CuZr in Pm-3m, No. 221 by PBEsol -> avg. Fermi velocity vF 2.975 10⁵ m/s